Q: What does r2SCAN give for diffusion of interstitial O in TaSi₂ (P6₂22) (O surrounded by 2 Si and 1 Ta at the rate-determining saddle point for three-dimensional diffusion)?
A: The ħω of O (softer of two modes perpendicular to the path, fixed host) is 72 meV and the energy ħω of the higher of the two O modes transverse to the diffusion path (frozen lattice) is 85 meV.

Q: What does r2SCAN give for an interstitial O atom in NbC (Fm-3m) (alternative low-energy site, O kicks out a host C atom and occupies its site, coordinated by 6 Nb and 1 C, 0.36 Å from the nearest ideal C position, with host C displaced off-lattice)?
A: The O LVM energy (lowest of 3 modes, fixed host) is 37 meV, the O vibrational energy ħω (middle of three modes, frozen host lattice) is 40 meV and the highest of the three localised-mode energies of oxygen (frozen host) is 52 meV.

Task: estimate the r2SCAN result for the V_B–O complex in ZrB₂ (P6/mmm) (O at a site neighboring 1 B).
Answer: O LVM energy (lowest of 3 modes, fixed host) 41 meV, O vibrational energy ħω (middle of three modes, frozen host lattice) 54 meV and highest of the three localised-mode energies of oxygen (frozen host) 92 meV